transition-state theory with Eckart tunneling on PW6B95-D3(BJ)//ωB97X-D3(BJ) run on gas-phase silylation Cu(hfac)(cod) + SiH4 → Cu(SiH3)(cod) + Hhfac, Hhfac: hexafluoroacetylacetone (enol), cod: 1,5-cyclooctadiene, hfac: hexafluoroacetylacetonate (remark: not checked against measurements) finished: log10 of the rate constant in cm³ molecule⁻¹ s⁻¹ (100 °C, high-pressure limit) = -30.5, log10 of the rate constant in cm³ molecule⁻¹ s⁻¹ (200 °C, high-pressure limit) = -26.9, log10 of the rate constant in cm³ molecule⁻¹ s⁻¹ (300 °C, high-pressure limit) = -24.5, log10 of the rate constant in cm³ molecule⁻¹ s⁻¹ (400 °C, high-pressure limit) = -22.7
r2SCAN on HSE06 geometries run on θ-aluminum(III) oxide, defect pair of N on the O site and a vacancy on the Al sublattice, charge -2, spin 1, on the Al site with 4 O at a mean 1.77 Å and the O site with 3 Al at a mean 1.83 Å, about Cs symmetry, nucleus: N with 2 Al at 1.93 Å, part of the defect and with the most spin finished: quadrupole coupling eQVzz/h of ¹⁴N = -6.30 MHz, net spin on the atom (in its Voronoi cell) = 1.733 electrons
DFT-r2SCAN run on amorphous oxide of In and Zn in the atomic ratio 1:2, Zn atom (bonded to 4 O; 2.41 Å from the defect) at an O vacancy holding two H (charge +2; as one H on metal and a hydroxyl; the missing O was bonded to 2 In and 2 Zn; nearest metals In at 2.1 Å, Zn at 2.1 Å, Zn at 2.4 Å, In at 2.8 Å and Zn at 3.0 Å) (remark: not checked against measurements; a learned potential made the glass; without the cell's charged background, about 0.2 eV higher per unit of positive charge; with the core hole its sign may differ) finished: initial-state Zn 1s binding-energy shift (relative to its element's mean in the defect-free film) = -0.19 eV, initial-state Zn 1s binding-energy shift (relative to the same atom without the defect) = 0.26 eV
r2SCAN on r2SCAN+rVV10 geometries run on Ga2O3 in the amorphous state, reaction Ga-O + H2 → Ga-H + H-O of one molecule with one Ga-O bond, breaking one 1.79 Å bond, chosen for its low saddle-point energy, between an attacked Ga with 4 O ligands and a leaving O linking 2 Ga at an angle of 103° (remark: barely checked against measurements; a learned potential made the glass; other bonds change too; probably about 0.2 eV too low, to judge by coupled cluster on molecules; the search is unsure in glasses with a metal; reducing the cations instead may be far more favourable; includes a lasting rearrangement of the glass) finished: transition-state energy (relative to the free gas and the empty glass) = 0.51 eV
HSE06 on r2SCAN geometries run on amorphous phase of In-Ga-Zn-O with 3:2:1 cation stoichiometry, In atom (bonded to 6 O; 3.70 Å from the defect) at an O vacancy (charge +2; the missing O was bonded to 1 In, 2 Ga and 1 Zn; nearest metals Zn at 2.4 Å, Ga at 2.5 Å, In at 2.8 Å, Ga at 2.9 Å and Ga at 3.5 Å) (remark: such values missed their lab check, which had only other elements; a learned potential made the glass) finished: quadrupole coupling C_Q of ¹¹⁵In = -68 MHz
r2SCAN on HSE06 geometries run on 4H-carborundum, defect pair of Mg on the Si site and Sc on the Si site, 4H polytype, charge +1, spin 2, on the hexagonal site of Si and the quasi-cubic site of Si, about Cs symmetry, nucleus: Sc with 5 C at 2.09 to 2.87 Å, part of the defect, 2.16 Å from the atom with the most spin (remark: the ground state is unsure) finished: net spin on the atom (in its Voronoi cell) = 0.137 electrons
DD-PBE0 on HSE06 geometries run on m-zirconium(IV) oxide, defect pair of Mg on the Zr site and Si on the Zr site, charge -1, spin 1/2, about C1 symmetry, nucleus: O with 3 Zr at 2.06 to 2.18 Å, 2.51 Å from the atom with the most spin (remark: this charge is never the stable one; the sign means little, as η is near 1) finished: quadrupole coupling eQVzz/h of ¹⁷O = -1.06 MHz
RPBE on r2SCAN geometries run on tungsten silicide (WSi2) in No. 139, vacancy-mediated Be diffusion, replacing silicon, with a silicon-site vacancy as its partner (remark: not checked against measurements; activation energies built on it missed their lab check) finished: migration barrier (within the (001) plane) = 0.65 eV, upper bound on the migration barrier (in all three dimensions) = 1.45 eV, top of the highest hop in which the guest moves (above the lowest guest-vacancy pair) = 0.65 eV
r2SCAN+rVV10//rev-vdW-DF2 run on the reaction Ir(EtCp)(cod)* + O* → Ir(EtCp)* + cyclo[CH(O)CH2CH2CHCHCH2CH2CH]* on Ir(111) precovered with 5.0 O per nm², 1.61 nm² cell, cod: 1,5-cyclooctadiene (remark: the same calculation in rev-vdW-DF2 missed its lab check on clean surfaces' barriers; DFT didn't follow the whole path) finished: activation barrier from the separately adsorbed reactants = 2.36 eV
r2SCAN+rVV10 run on bare Co(0001), band of the Mo-O stretch of O bonded to two Co and Mo (one mode per cell) at the reacting site after the step MoO2Cl2 → MoO2Cl* + Cl*, 0.8 nm² cell (remark: the product may have lower forms) finished: mean length of the stretching bonds = 1.848 Å, Cartesian force constant between the bond's two atoms (along the bond) = 19.6 eV/Å²
DFT-HSE06 run on cubic dysprosium sesquioxide, Pd on the Dy site, site 8a, first shell 6 × O at 2.28 Å on average, μi = μi(elemental) (remark: a hybrid suits this metal reservoir poorly; the guest's 4f shell is frozen; not checked against measurements) finished: formation energy with Fermi level at valence band top (charge -2) = 15.48 eV, formation energy with Fermi level at valence band top (charge -3) = 19.79 eV
rev-vdW-DF2 run on N2O on the Ru(0001) surface at a p-cymene precoverage of 0.6 molecules nm⁻², 1.59 nm² cell, cymene: p-cymene (remark: this method missed its lab check on clean surfaces) finished: adsorption energy (negative if bound) = -1.33 eV